DFT results

amorphous indium gallium zinc oxide with an atomic ratio of In:Ga:Zn = 1:3:2, O atom (neighbours Ga at 1.80 Å (which has 4 O), In at 2.05 Å (5 O), Zn at 2.18 Å (5 O); 2.7 Å from the defect) at interstitial H (charge -1; as H on metal; nearest metals Zn at 1.6 Å, Ga at 1.8 Å, Zn at 2.8 Å, Zn at 2.9 Å and Ga at 2.9 Å) / r²SCAN (remark: such values missed their lab check; a learned potential made the glass; usually not the lowest form at this charge) / ¹⁷O quadrupole coupling C_Q (eQV_zz/h) 5.24 MHz / η (EFG) 0.54
amorphous InGaZnO4, O atom (bonded to 2 In and 1 Ga; 2.79 Å from the defect) at interstitial H (charge -1; as H on metal; nearest metals In at 1.7 Å, Ga at 1.9 Å, Ga at 2.9 Å, In at 3.4 Å and In at 3.5 Å) / HSE06 on r2SCAN geometries (remark: such values missed their lab check; a learned potential made the glass; usually not the lowest form at this charge) / ¹⁷O quadrupole coupling C_Q (eQV_zz/h) 5.54 MHz
amorphous indium gallium zinc oxide with an atomic ratio of In:Ga:Zn = 1:2:1, O atom (bonded to 2 In and 1 Ga; 3.04 Å from the defect) at an O vacancy holding one H (charge +1; as H on metal; the missing O was bonded to 2 In and 1 Ga; nearest metals In at 2.0 Å, In at 2.1 Å, Ga at 3.0 Å, In at 3.3 Å and Zn at 3.3 Å) / HSE06 on r2SCAN geometries (remark: such values missed their lab check; a learned potential made the glass) / ¹⁷O quadrupole coupling C_Q (eQV_zz/h) 5.79 MHz
amorphous indium gallium zinc oxide with an atomic ratio of In:Ga:Zn = 5:1:6, O atom (bonded to 1 In and 3 Zn at 1.88 to 2.26 Å), no defects, quench #1 / r²SCAN (remark: such values missed their lab check; a learned potential made the glass) / ¹⁷O quadrupole coupling C_Q (eQV_zz/h) -2.28 MHz / η (EFG) 0.58
amorphous indium zinc oxide with an atomic In:Zn ratio of 1:1, O atom (bonded to 1 In and 3 Zn; 3.39 Å from the defect) at an O vacancy (charge 0; the missing O was bonded to 4 In; nearest metals In at 1.9 Å, In at 2.1 Å, In at 2.2 Å, In at 2.4 Å and Zn at 3.5 Å) / r²SCAN (remark: such values missed their lab check; a learned potential made the glass; it may ionize in a larger cell) / ¹⁷O quadrupole coupling C_Q (eQV_zz/h) -1.07 MHz / η (EFG) 0.18
amorphous indium gallium zinc oxide with an atomic ratio of In:Ga:Zn = 1:1:4, O atom (bonded to 1 In and 3 Zn at 1.94 to 2.14 Å), no defects, quench #4 / HSE06 on r2SCAN geometries (remark: such values missed their lab check; a learned potential made the glass) / ¹⁷O quadrupole coupling C_Q (eQV_zz/h) 3.19 MHz